{"formula": "amorphous 2:1:1 indium-gallium-zinc oxide", "case": "nearest metal to an H on metal at an O vacancy holding one H (charge +1)", "xc": "r2SCAN", "remark": "such values missed their lab check; a learned potential made the glass", "average absolute value of e²qQ/h (C_Q) for ⁷¹Ga at 8 such sites occupied by gallium [MHz]": 18.5, "min abs(C_Q) of ⁷¹Ga for 8 sites with Ga as that atom [MHz]": 6.0, "largest absolute ⁷¹Ga NQCC (C_Q) across 8 sites where that atom is Ga [MHz]": 26.8, "standard deviation (1σ) of the magnitude of the ⁷¹Ga quadrupolar coupling constant C_Q over 8 sites where that atom is Ga [MHz]": 6.5}
{"formula": "indium gallium oxide (amorphous, 1 In per 2 Ga)", "case": "O atom (bonded to 1 In and 2 Ga; 3.40 Å from the defect) at an O vacancy holding one H (charge -1; as H on metal; the missing O was bonded to 2 In and 1 Ga; nearest metals In at 1.9 Å, In at 1.9 Å, Ga at 1.9 Å, In at 3.3 Å and Ga at 3.5 Å)", "xc": "r2SCAN", "remark": "such values missed their lab check; a learned potential made the glass; metals trap two of the electrons, and in HSE06 such forms are almost never as stable as charge +1", "¹⁷O C_Q [MHz]": 5.83, "EFG tensor asymmetry": 0.51}
{"formula": "Rh(Me-amd)(CO)2 + PH3 → RhH(Me-amd)(PH2)(CO)2 (oxidative addition, gas phase)", "case": "Me-amd: N,N'-dimethylacetamidinate", "xc": "ωB97M-V//ωB97X-D3(BJ)", "remark": "this method missed its lab check on transition metals' reaction enthalpies", "enthalpy of reaction at 298 K [kJ mol⁻¹]": 10.2, "Δ_rG(100 °C, 1 bar) [kJ mol⁻¹]": 66.4, "Δ_rG(200 °C, 1 bar) [kJ mol⁻¹]": 81.8, "Δ_rG(300 °C, 1 bar) [kJ mol⁻¹]": 97.0, "Δ_rG(400 °C, 1 bar) [kJ mol⁻¹]": 112.1}
{"formula": "Pb2ZrTiO6 (PZT 50/50)", "sg": "R3m", "case": "Nb incorporated on the Pb sublattice (Nb_Pb), Wyckoff 3a site, 9-fold coordinated by O, mean neighbour distance 2.77 Å", "xc": "DD-RSH-CAM", "nearest-neighbour distance d_NN of Nb (neighbour: O), charge +3 [Å]": 1.87, "Nb displacement from the ideal lattice site, charge state +3 [Å]": 0.81, "nearest-neighbour distance d_NN of Nb (neighbour: O), charge +2 [Å]": 1.95, "Nb displacement from the ideal lattice site, charge state +2 [Å]": 0.98, "nearest-neighbour distance d_NN of Nb (neighbour: O), charge +1 [Å]": 2.05, "Nb displacement from the ideal lattice site, charge state +1 [Å]": 0.89}
{"formula": "polar orthorhombic hafnium oxide", "sg": "Pca2_1", "case": "pair made of an interstitial H atom and Ti incorporated on the Hf sublattice (H_i–Ti_Hf), charge +2, spin 1/2, about C1 symmetry, nucleus: Hf with 7 O at 2.11 to 2.22 Å, 2.16 Å from the atom with the most spin", "xc": "HSE06", "remark": "hardly checked against measurements for such a metal; the electron may be partly the host's own; the isotropic part lacks core polarization", "A_iso(¹⁷⁷Hf) [MHz]": -13.7, "dipolar ¹⁷⁷Hf hyperfine coupling constant T (A∥ = a_iso + 2T) [MHz]": -0.49}
{"formula": "Zn atom inserted into amorphous Y2O3", "case": "charge state +2, averaged over cells", "xc": "DD-PBE0 on r2SCAN geometries", "remark": "not checked against measurements; a learned potential made the glass; a lower path may be missing; the glass settles at the lowest site, which raises the barrier", "migration barrier over 10 Å from the lowest-energy site [eV]": 3.50}
{"formula": "Co (cobalt)", "sg": "P6_3/mmc", "case": "cleavage fracture on a (0001) plane decorated with Hf_Co substitutional defects, 4.78 Hf atoms/nm² (1 per 4 primitive surface cells), charge-neutral supercell, cleaved between atomic layers 1.98 Å apart", "xc": "PBEsol", "cohesive stress at a rigid separation of 0.25 Å [GPa]": 25.8, "cohesive stress at a rigid separation of 0.45 Å [GPa]": 32.7, "cohesive stress at a rigid separation of 0.56 Å [GPa]": 33.5, "cohesive stress at a rigid separation of 0.65 Å [GPa]": 33.0, "cohesive stress at a rigid separation of 0.9 Å [GPa]": 29.0, "cohesive stress at a rigid separation of 1.4 Å [GPa]": 18.4}
{"formula": "complex of one oxygen vacancy and 2 hydrogen atoms near the interface of amorphous SiO2 on single-layer MoS2", "case": "within non-crystalline SiO2, 1.8 Å from interface no. 1", "xc": "HSE06+D3(BJ)", "remark": "one site in one model; includes a wider rearrangement of the stack; not checked against measurements", "binding energy (positive if bound) relative to 2 free H atoms (Fermi level at the VBM of monolayer MoS2) [eV]": 5.27}
{"formula": "interstitial hydrogen in amorphous indium tin zinc oxide (In:Sn:Zn = 3:1:2)", "case": "site-averaged", "xc": "HSE06", "remark": "a learned potential made the glass; not checked against measurements; the RPA puts such levels lower in energy; some of its traps are shallow in r2SCAN, and may ionise in a larger cell", "charge-state transition level (+/-) under the CBM [eV]": -0.93, "E_CBM − ε(+1/-1), with any energy-lowering hop made in each charge state [eV]": -0.94}
{"formula": "glassy TiSi2O6", "case": "one Ar atom, at one cell's bottleneck, in a ring of 2 Ti, 4 Si and 6 O atoms, centred 1.86 Å from the nearest atom of the undisturbed glass, closest contact Ar to O 2.66 Å", "xc": "r2SCAN+rVV10", "remark": "not checked against measurements; a learned potential made the glass", "permeation barrier (highest point on the lowest-barrier path through the glass, relative to the free gas) [eV]": 1.30, "diffusion energy barrier ΔE_diff (top of the easiest pathway through the glass, with the lowest-energy site as zero) [eV]": 1.57, "ZPE correction to the activation energy of permeation [eV]": 0.03}
{"formula": "PH3 on fluorinated m-ZrO2(001) (7.5 bridging F/nm²)", "case": "coverage 0.93 × 10¹⁴ cm⁻², molecular state", "xc": "rev-vdW-DF2//r2SCAN+rVV10", "remark": "not checked against measurements", "ΔE_ads (negative means binding) [eV]": -0.70}
{"formula": "O interstitial near the amorphous Al2O3/amorphous InGaZn4O7 interface", "case": "0.7 Å into the amorphous Al2O3 from interface 1, bonded to 1 Al + 3 Zn at charge +1, bonded to 1 Al + 1 Ga + 1 Zn at charge -2, Fermi level at the VBM of amorphous InGaZn4O7, against O2 molecules", "xc": "HSE06", "remark": "one site in one model; not checked against measurements", "formation energy for a defect charge of -1 [eV]": 2.77}